First-principles data

- the gas-phase reaction SeMe(SiMe3) → SeMe + SiMe3: ωB97M(2)//PBE0-D3(BJ) bond dissociation enthalpy at 298 K 336.7 kJ/mol
- gas-phase reaction W(NtBu)2(NEt2)2 → W(NtBu)2(NEt2) + NEt2: PBE0-D3(BJ) (remark: not checked against measurements) bond dissociation enthalpy at 298 K 346.3 kJ/mol, reaction entropy at 298 K and 1 bar 213 J/(mol K)
- gas-phase reaction B(iPr)Cl2 → BCl2 + iPr: PBE0-D3(BJ) (remark: not checked against measurements) bond dissociation enthalpy at 298 K 395.8 kJ/mol, reaction entropy at 298 K and 1 bar 185 J/(mol K)
- gas-phase reaction W(nPr)F5 → WF5 + nPr: CCSD(T)//PBE0-D3(BJ) bond dissociation enthalpy at 298 K 196.8 kJ/mol
- the gas-phase reaction Y(NMe2)3 → Y(NMe2)2 + NMe2: r2SCAN-D4//PBE0-D3(BJ) (remark: not checked against measurements) bond dissociation enthalpy at 298 K 317.1 kJ/mol
- gas-phase reaction Ir(hfac)(cod) → Ir(cod) + hfac, cod: 1,5-cyclooctadiene, hfac: hexafluoroacetylacetonato: r2SCAN-D4//PBE0-D3(BJ) (remark: not checked against measurements) bond dissociation enthalpy at 298 K 523.9 kJ/mol
- the gas-phase reaction TiF3Cl → TiF3 + Cl: ωB97M(2)//PBE0-D3(BJ) bond dissociation enthalpy at 298 K 392.9 kJ/mol
- gas-phase reaction HfH2 → HfH + H: r2SCAN-D4//PBE0-D3(BJ) (remark: not checked against measurements; spin-orbit coupling is treated only roughly) bond dissociation enthalpy at 298 K 301.8 kJ/mol